First-principles data

r2SCAN+rVV10 run on NdSe(100)/SnSe(010) [Cmcm] (remark: this method failed a lab check: work of separation) finished: work per unit area to separate the interface into two free surfaces = 0.82 J/m²
r2SCAN+rVV10 run on FeNi3(100)/TiSi(210) finished: work per unit area to separate the interface into two free surfaces = 4.41 J/m², shortest interatomic distance across the interface = 2.20 Å, contact potential difference V_CPD = 0.34 eV
r2SCAN+rVV10 run on TiAl(101) on HfO2(101) (tetragonal zirconia structure) (remark: this method failed a lab check: a work of adhesion's change between two substrates) finished: reversible work per unit area to separate the interface into two free surfaces = 1.62 J/m², work of adhesion W_ad (at most 2γ_metal) = 1.62 J/m², contact angle = 102 °
r2SCAN+rVV10 run on MgGeO3(110)/SiC(110) [F-43m] finished: work per unit area to separate the interface into two free surfaces = 2.39 J/m², shortest interatomic distance across the interface = 1.68 Å, interface dipole = -0.08 eV
r2SCAN+rVV10 run on I41/amd Sn(100) on Fddd Ag2SeO4(011) (remark: this method failed a lab check: work of separation) finished: work per unit area to separate the interface into two free surfaces = 0.86 J/m²
r2SCAN+rVV10 run on Zr3O(0001)/ScAlO3(110) (remark: this method failed a lab check: work of separation) finished: work per unit area to separate the interface into two free surfaces = 2.37 J/m²
r2SCAN+rVV10 run on Cs2S3(010)/CaGeN2(001) finished: work per unit area to separate the interface into two free surfaces = 0.62 J/m², shortest interatomic distance across the interface = 2.50 Å, interface dipole = -2.20 eV
r2SCAN+rVV10 run on RbAu(110)/ZnGeN2(010) finished: work per unit area to separate the interface into two free surfaces = 0.89 J/m², shortest interatomic distance across the interface = 2.22 Å, interface dipole = -2.68 eV
r2SCAN+rVV10 run on In(101)/trigonal La2O3(0001) (remark: this method failed a lab check: work of separation) finished: work per unit area to separate the interface into two free surfaces = 0.55 J/m²
r2SCAN+rVV10 run on Te2O5(001)/CsH(100) finished: work per unit area to separate the interface into two free surfaces = 1.16 J/m², shortest interatomic distance across the interface = 1.71 Å, interface dipole = 4.04 eV
r2SCAN+rVV10 run on Pmmn RuB2(100) on Fm-3m Cu(111) finished: work per unit area to separate the interface into two free surfaces = 3.43 J/m², shortest interatomic distance across the interface = 2.06 Å, contact potential difference V_CPD = 0.25 eV
r2SCAN+rVV10 run on Pt(111) on top of polar orthorhombic hafnia-type ZrO2(110) (remark: this method failed a lab check: a work of adhesion's change between two substrates) finished: reversible work per unit area to separate the interface into two free surfaces = 1.63 J/m², work of adhesion W_ad (at most 2γ_metal) = 1.63 J/m², contact angle = 103 °
r2SCAN+rVV10 run on SrSe(100)/SrHBr(001) finished: work per unit area to separate the interface into two free surfaces = 0.52 J/m², shortest interatomic distance across the interface = 3.06 Å, interface dipole = -0.52 eV
r2SCAN+rVV10 run on ZnIn2Te4(100)/As2Te3(201) finished: work per unit area to separate the interface into two free surfaces = 0.29 J/m², shortest interatomic distance across the interface = 2.89 Å, interface dipole = 0.55 eV
r2SCAN+rVV10 run on Co(0001) on top of Hf-terminated SrHfO3(010) (remark: this method failed a lab check: a work of adhesion's change between two substrates) finished: reversible work per unit area to separate the interface into two free surfaces = 1.46 J/m², work of adhesion W_ad (at most 2γ_metal) = 1.46 J/m², contact angle = 115 °
r2SCAN+rVV10 run on VNi3(101)/hexagonal ZnS(10-10) [4H polytype] (remark: this method failed a lab check: work of separation) finished: work per unit area to separate the interface into two free surfaces = 2.24 J/m²
r2SCAN+rVV10 run on AlSb(110)/AgInSe2(110), fit 2 finished: reversible work per unit area to separate the interface into two free surfaces = 1.27 J/m², shortest interatomic distance across the interface = 2.40 Å, interface dipole = -0.14 eV
r2SCAN+rVV10 run on SrTiO3(110)/LaFeO3(100) finished: work per unit area to separate the interface into two free surfaces = 2.82 J/m², shortest interatomic distance across the interface = 1.95 Å, interface dipole = -0.01 eV
r2SCAN+rVV10 run on Sn(100) on top of HfN(001) finished: reversible work per unit area to separate the interface into two free surfaces = 1.91 J/m², work of adhesion W_ad (at most 2γ_metal) = 1.19 J/m², contact angle = 0 °, interfacial distance = 2.64 Å
r2SCAN+rVV10 run on CdGeAs2(100)/MgMoN2(10-12) finished: work per unit area to separate the interface into two free surfaces = 1.60 J/m², shortest interatomic distance across the interface = 1.91 Å, interface dipole = 0.16 eV
r2SCAN+rVV10 run on TcP3(100)/CdP2(100) finished: work per unit area to separate the interface into two free surfaces = 1.16 J/m², shortest interatomic distance across the interface = 2.50 Å, interface dipole = 0.68 eV
r2SCAN+rVV10 run on orthorhombic perovskite BaTiO3(100)/orthorhombic CaSnO3(010) finished: work per unit area to separate the interface into two free surfaces = 2.68 J/m², shortest interatomic distance across the interface = 1.95 Å
r2SCAN+rVV10 run on Pt(111) on top of baddeleyite-type HfO2(−111) (remark: this method failed a lab check: a work of adhesion's change between two substrates) finished: reversible work per unit area to separate the interface into two free surfaces = 1.26 J/m², work of adhesion W_ad (at most 2γ_metal) = 1.26 J/m², contact angle = 114 °
r2SCAN+rVV10 run on YSb(100)/Ba2PbO4(001) (remark: this method failed a lab check: work of separation) finished: work per unit area to separate the interface into two free surfaces = 1.65 J/m²
r2SCAN+rVV10 run on TiSi2(001) [Fddd]/hexagonal YSi2(11-20) finished: work per unit area to separate the interface into two free surfaces = 1.97 J/m², shortest interatomic distance across the interface = 2.42 Å, contact potential difference V_CPD = 0.07 eV
r2SCAN+rVV10 run on W(110) on LiYF4(112) (scheelite structure) (remark: this method failed a lab check: a work of adhesion's change between two substrates) finished: reversible work per unit area to separate the interface into two free surfaces = 0.71 J/m², work of adhesion W_ad (at most 2γ_metal) = 0.71 J/m², contact angle = 145 °
r2SCAN+rVV10 run on P4/nmm HfSiS(001) on R-3 ZnGeO3(0001) (remark: this method failed a lab check: work of separation) finished: work per unit area to separate the interface into two free surfaces = 0.51 J/m²
r2SCAN+rVV10 run on CdSnP2(110)/InGaP2(112) [zincblende (110)], fit 3 finished: reversible work per unit area to separate the interface into two free surfaces = 1.70 J/m², shortest interatomic distance across the interface = 2.34 Å, interface dipole = 0.00 eV
r2SCAN+rVV10 run on MgAu(110)/WSe2(0001) (remark: this method failed a lab check: work of separation) finished: work per unit area to separate the interface into two free surfaces = 0.54 J/m²
r2SCAN+rVV10 run on P63/mcm Ti5Si3(10-10) on P4/mmm CoPt(100) finished: work per unit area to separate the interface into two free surfaces = 5.51 J/m², shortest interatomic distance across the interface = 2.33 Å, contact potential difference V_CPD = -0.71 eV
r2SCAN+rVV10 run on Ta2C(01-11)/GaAs(110) (remark: this method failed a lab check: work of separation) finished: work per unit area to separate the interface into two free surfaces = 2.05 J/m²
r2SCAN+rVV10 run on InGaAs2(100) [zincblende (110)]/CaTe(100) finished: work per unit area to separate the interface into two free surfaces = 0.36 J/m², shortest interatomic distance across the interface = 2.96 Å, interface dipole = 0.73 eV